Calculated properties

cubic Ti4N [No. 221] by r²SCAN -> enthalpy of formation -0.82 eV per atom
hexagonal CeHg2 [No. 191] by r²SCAN -> enthalpy of formation -0.51 eV per atom
monoclinic TaW [No. 8] by r²SCAN -> enthalpy of formation -0.09 eV per atom
orthorhombic Ni4GaP [No. 26] by r²SCAN -> enthalpy of formation -0.41 eV per atom
PrOs4B4 [P42/n] by r²SCAN -> enthalpy of formation -0.42 eV per atom
trigonal Hf4Au2CN [No. 164] by r²SCAN -> enthalpy of formation -0.98 eV per atom
orthorhombic ZrCoGe3 [No. 65] by r²SCAN -> enthalpy of formation -0.36 eV per atom
orthorhombic FeNi2Cu [No. 47] by r²SCAN -> enthalpy of formation -0.04 eV per atom